Calculated properties

interstitial O near the Si(001)/Si₄O₅N₂ interface, 2.7 Å into amorphous Si₄O₅N₂ from interface 1, bonded to 1 N + 1 Si at charge 0 and to 2 Si at charge -2 by hybrid DFT (HSE06) (remark: one site in one model; not converged with the cell's size; this method missed its lab check) → (-1/-2) charge transition level above the a-Si₄O₅N₂ VBM 3.00 eV, Ec − E(-1/-2), amorphous Si₄O₅N₂ 3.00 eV